Ca contact to GaP(110) with 2 monolayers of interfacial ZnS by PBEsol line-up and work functions (HSE06 valence edge cancels) → interface slope parameter S 0.23